First-principles data

A Zn atom (bonded to 4 O; 1.87 Å from the defect) at an O vacancy (charge 0; the missing O was bonded to 1 Ga and 2 Zn; nearest metals Ga at 1.4 Å, Zn at 1.8 Å, Zn at 1.9 Å, Ga at 2.9 Å and Ga at 3.0 Å) in amorphous InGaZnO4 (cooled at 3 K/ps) was studied in r2SCAN (remark: not checked against measurements; a learned potential made the glass; with the core hole its sign may differ), where its initial-state ΔBE(Zn 1s) vs. the Zn mean in the defect-free film equals 0.40 eV and its initial-state chemical shift of the Zn 1s XPS binding energy from the same atom's defect-free value equals 0.17 eV.